- monoclinic In4Al2N5As [Cm]: DFT (r2SCAN) average nearest-neighbor distance around In (CN = 3) 2.186 Å, average nearest-neighbor distance around Al (CN = 3) 1.911 Å